PET-MAD-S 1.6 (machine-learned potential) run on In7PAs4Sb2 (space group R3m) finished: lowest optical phonon frequency at Γ (imaginary shown as negative) = 22.72 cm^-1, average κ_L at 300 K = 9.667 W/(m·K), basal-plane (⊥ c) lattice thermal conductivity at T = 300 K = 10.18 W/(m·K), c-axis component of the lattice thermal conductivity tensor at 300 K = 8.633 W/(m·K), isotopically pure lattice thermal conductivity κ_pure at 300 K, averaged over x, y and z = 9.691 W/(m·K)
N12 run on CaAl2B2O7 (space group R32) finished: average electron effective mass = 0.59 m_0
r2SCAN run on Ga4Al3N7 (space group R3m) finished: ρ = 4.951 g/cm³, average nearest-neighbor distance ⟨d_NN⟩ = 1.913 Å, lattice parameter a = 3.142 Å, c-axis lattice parameter = 53.90 Å, avg. NN distance at the N site (4 neighbors) = 1.924 Å
BEEF-vdW run on Cr3Si (space group Pm-3n) finished: computed band gap = 0.00 eV; vs experiment: band gap 0 eV (A15, metallic, no gap)
r2SCAN run on corundum-type V2O3 (space group R-3c), uniaxial ε_[0001] = +2.4%, ε_⊥ = 0 (remark: without LO-TO splitting) finished: ω_max(Γ) = 542 cm^-1
PBEsol run on MgHg3TeSe3 (space group Cm) finished: volume = 29.5 Å^3/atom
PET-OMat-S (machine-learned potential) run on Ba3FeBi2O9 (space group P-3m1), +2.25% shear strain between [11-20] and [1-100] finished: lowest optical phonon frequency at Γ (imaginary shown as negative) = 51.73 cm^-1
MACE-MPA-0 (machine-learned potential) run on Cs2CuAuBr6 (space group I4/mmm) (remark: without LO-TO splitting) finished: ω_max(Γ) = 304 cm^-1